Simulation summary

Within PBEsol on r2SCAN+rVV10 geometries, the Pt(111)/Pca2_1-Hf₀.₅Zr₀.₅O₂(111)/Pt(111) junction in short circuit (6 cation planes thick, ordered alloy, fcc Pt strained to fit the film, abrupt single-domain model, polarization counted from cubic fluorite, with 1/2 O added and 1/2 H added for each outermost cation at its top interface) (remark: not checked against measurements; an electrode reconstructed; such voltages were far off in lab checks, mostly with the wrong sign) is found to have a V_bi at D = 0 (top electron barrier minus bottom) of 0.40 V.
Within LDA on r2SCAN+rVV10 geometries, a shorted capacitor of wurtzite Al0.67Sc0.33N (0001) on Pt(111) and under W(110) (8 cation planes thick, ordered alloy with zigzag chains of the rarer cation, fcc Pt and bcc W strained to fit the film, abrupt single-domain model) (remark: not checked against measurements; an electrode reconstructed; such voltages were far off in lab checks, mostly with the wrong sign) is found to have a V_bi at D = 0 (top electron barrier minus bottom) of -0.70 V.
Within r2SCAN+rVV10, an orthorhombic (Pca2_1) ZrO₂(001) ferroelectric capacitor with Mo(110) electrodes at zero bias (8 cation planes thick, bcc Mo strained to fit the film, abrupt single-domain model, polarization counted from cubic fluorite, with 1/2 O removed for each outermost cation at its top interface) (remark: not checked against measurements; such voltages were far off in lab checks, mostly with the wrong sign) is found to have a V_bi at D = 0 (top electron barrier minus bottom) of -0.21 V.
Within r2SCAN+rVV10, a shorted capacitor of polar (Pca21) Hf0.5Zr0.5O2 (001) between O-ended IrO2(100) electrodes (8 cation planes thick, ordered alloy, rutile IrO2 strained to fit the film, abrupt single-domain model, polarization counted from cubic fluorite, with 1 O added for each outermost cation at its top interface) (remark: not checked against measurements; carriers spilled into the film in r2SCAN+rVV10, so barriers and fields reflect a pinned band edge, not the interface; such voltages were far off in lab checks, mostly with the wrong sign) is found to have a V_bi at D = 0 (top electron barrier minus bottom) of 1.86 V.
an orthorhombic (Pca2_1) Hf₀.₅Zr₀.₅O₂(001) ferroelectric capacitor with W(110) electrodes at zero bias (t = 8 cation layers, cation-ordered, W (bcc) strained to lattice-match the film, abrupt monodomain model, P = 0 for cubic fluorite, 1/2 excess O per outermost cation site at the upper interface) was studied in LDA on r2SCAN+rVV10 geometries (remark: not checked against measurements; such voltages were far off in lab checks, mostly with the wrong sign), where its V_bi at D = 0 (top electron barrier minus bottom) equals -0.19 V.
a shorted capacitor of polar (Pca21) Hf0.5Zr0.5O2 (001) on Ti-ended TiN(111) and under Au(111) (8 cation planes thick, ordered alloy, rock-salt TiN and fcc Au strained to fit the film, abrupt single-domain model, polarization counted from cubic fluorite) was studied in RPBE on r2SCAN+rVV10 geometries (remark: not checked against measurements; an electrode reconstructed; such voltages were far off in lab checks, mostly with the wrong sign), where its V_bi at D = 0 (top electron barrier minus bottom) equals 1.90 V.
Within PBEsol on r2SCAN+rVV10 geometries, a tetragonal P4mm PbZr₀.₅Ti₀.₅O₃(001) ferroelectric capacitor with Cr(001) electrodes under short-circuit boundary conditions (16 cation planes thick, ending in (Zr,Ti)O2 below and PbO above, ordered alloy, bcc Cr strained to fit the film, abrupt single-domain model) (remark: not checked against measurements; sensitive to spin; a band edge may be pinned at the Fermi level; carriers spilled into the film in r2SCAN+rVV10, so barriers and fields reflect a pinned band edge, not the interface; electrons in the film probably pin an interface's barrier; such voltages were far off in lab checks, mostly with the wrong sign) is found to have a V_bi at D = 0 (top electron barrier minus bottom) of 0.08 V.
a shorted capacitor of polar (Pca21) Hf0.5Zr0.5O2 (001) between Ti-ended TiN(111) electrodes (8 cation planes thick, ordered alloy, rock-salt TiN strained to fit the film, abrupt single-domain model, polarization counted from cubic fluorite, with Nb in place of all the outermost cations and 1/2 O added for each outermost cation at its top interface) was studied in r2SCAN+rVV10 (remark: not checked against measurements; such voltages were far off in lab checks, mostly with the wrong sign), where its V_bi at D = 0 (top electron barrier minus bottom) equals 0.91 V.
an orthorhombic (Pca2_1) Hf₀.₅Zr₀.₅O₂(111) ferroelectric capacitor with Ru(0001) electrodes at zero bias (6 cation planes thick, ordered alloy, hcp Ru strained to fit the film, abrupt single-domain model, polarization counted from cubic fluorite, with Hf in place of all the outermost cations at its top interface) was studied in TASK on r2SCAN+rVV10 geometries (remark: not checked against measurements; such voltages were far off in lab checks, mostly with the wrong sign), where its V_bi at D = 0 (top electron barrier minus bottom) equals -0.08 V.
a parallel-plate capacitor of wurtzite-type Al₀.₆₇Sc₀.₃₃N(0001) with both Mo(110) plates grounded (8 cation planes thick, ordered alloy with zigzag chains of the rarer cation, bcc Mo strained to fit the film, abrupt single-domain model, with 1 N removed and 1 O added for each outermost cation at its top interface) was studied in RPBE on r2SCAN+rVV10 geometries (remark: not checked against measurements; such voltages were far off in lab checks, mostly with the wrong sign), where its V_bi at D = 0 (top electron barrier minus bottom) equals -0.19 V.
(0001)-oriented wurtzite Al₀.₆₇Sc₀.₃₃N sandwiched between bottom Mo(110) and top Al(111) in short circuit (8 cation planes thick, ordered alloy with zigzag chains of the rarer cation, bcc Mo and fcc Al strained to fit the film, abrupt single-domain model) was studied in TASK on r2SCAN+rVV10 geometries (remark: not checked against measurements; an electrode reconstructed; such voltages were far off in lab checks, mostly with the wrong sign), where its V_bi at D = 0 (top electron barrier minus bottom) equals -0.17 V.
a parallel-plate capacitor of wurtzite-type Al₀.₆₇Sc₀.₃₃N(0001) with both Pt(111) plates grounded (8 cation planes thick, ordered alloy with zigzag chains of the rarer cation, fcc Pt strained to fit the film, abrupt single-domain model, with Hf in place of all the outermost cations at its top interface) was studied in RPBE on r2SCAN+rVV10 geometries (remark: not checked against measurements; such voltages were far off in lab checks, mostly with the wrong sign), where its V_bi at D = 0 (top electron barrier minus bottom) equals -0.01 V.
a shorted metal-ferroelectric-metal structure of Pca2_1 HfO₂(001) with Ti-terminated TiN(111) as top and bottom electrodes (8 cation planes thick, rock-salt TiN strained to fit the film, abrupt single-domain model, polarization counted from cubic fluorite, with 1/2 O removed for each outermost cation at its top interface) was studied in TASK on r2SCAN+rVV10 geometries (remark: not checked against measurements; electrons in the film probably pin an interface's barrier; such voltages were far off in lab checks, mostly with the wrong sign), where its V_bi at D = 0 (top electron barrier minus bottom) equals -0.51 V.
Within PBEsol on r2SCAN+rVV10 geometries, a shorted capacitor of polar (Pca21) Hf0.5Zr0.5O2 (001) between Ta-ended TaN(111) electrodes (8 cation planes thick, ordered alloy, rock-salt TaN strained to fit the film, abrupt single-domain model, polarization counted from cubic fluorite, with 1/2 O removed and 1/2 F added for each outermost cation at its top interface) (remark: not checked against measurements; an electrode reconstructed; such voltages were far off in lab checks, mostly with the wrong sign) is found to have a V_bi at D = 0 (top electron barrier minus bottom) of 0.05 V.
an orthorhombic (Pca2_1) HfO₂(001) ferroelectric capacitor with W(110) electrodes at zero bias (8 cation planes thick, bcc W strained to fit the film, abrupt single-domain model, polarization counted from cubic fluorite, with 1/2 H added for each outermost cation at its top interface) was studied in LDA on r2SCAN+rVV10 geometries (remark: not checked against measurements; such voltages were far off in lab checks, mostly with the wrong sign), where its V_bi at D = 0 (top electron barrier minus bottom) equals 0.01 V.
Within LDA on r2SCAN+rVV10 geometries, an orthorhombic (Pca2_1) ZrO₂(001) ferroelectric capacitor with W(110) electrodes at zero bias (8 cation planes thick, bcc W strained to fit the film, abrupt single-domain model, polarization counted from cubic fluorite, with 1/2 F added for each outermost cation at its top interface) (remark: not checked against measurements; such voltages were far off in lab checks, mostly with the wrong sign) is found to have a V_bi at D = 0 (top electron barrier minus bottom) of -0.17 V.
Within r2SCAN+rVV10, a wurtzite-phase Al₀.₆₇Sc₀.₃₃N (0001) layer between two grounded Ru (0001) contacts (8 cation planes thick, ordered alloy with zigzag chains of the rarer cation, hcp Ru strained to fit the film, abrupt single-domain model, with 1/3 N removed for each outermost cation at its top interface) (remark: not checked against measurements; such voltages were far off in lab checks, mostly with the wrong sign) is found to have a V_bi at D = 0 (top electron barrier minus bottom) of -0.48 V.